First-principles data

## slab model of the monoclinic ZrO2 (-111) surface (P21/c, free-standing, 6 cation layers), bare, doped with 1 Ge for Zr per 44 Å² cell, dopants in the second cation layer
PBEsol on r2SCAN+rVV10 geometries results
remark: not checked against measurements
solution energy (rutile GeO2 consumed, monoclinic ZrO2 formed): 0.971 eV per Ge
Δ(E_vac,near − E_vac,far) on doping (faces near to and far from the dopants): -0.07 eV

## substrate-free Hf0.5Zr0.5O2 film with a thickness of 6 cation layers, cut parallel to the (001) plane of the polar Pca21 crystal, polar axis c, Hf and Zr in alternate planes, 1×2 cell, with 2 × (OH⁻ added on the positive face and H⁺ added on the negative face), doped with 1 Ge for Hf per 53 Å² cell, dopants in the middle layers
PBEsol on r2SCAN+rVV10 geometries results
remark: not checked against measurements
solution energy (rutile GeO2 consumed, monoclinic HfO2 formed): 0.649 eV per Ge